| Compound | System | Functional | Remark | Log10 of the uptake rate on NiAl(110) over that on SiO2 (250 °C) | Log10 of the uptake rate on NiAl(110) over that on SiO2 (400 °C) | Log10 of the uptake rate on NiAl(110) over that on SiO2 (550 °C) |
|---|---|---|---|---|---|---|
| bare (110) face of NiAl vs. amorphous SiO$_{2}$ with 4.1 OH per nm² | initial uptake of MoOCl4 with no inhibitor, precursor pressure of 10 Pa | transition-state theory on rev-vdW-DF2//r2SCAN+rVV10 (no better than guessing on published processes) | this method missed its lab check on sticking probabilities; first steps on ideal surfaces, not a film's selectivity; one patch of a glass that a learned potential made; the slab has a lower form; this approach missed its lab check on selectivity; uptake on NiAl(110) may be too high | 2.3 | 2.9 | 3.1 |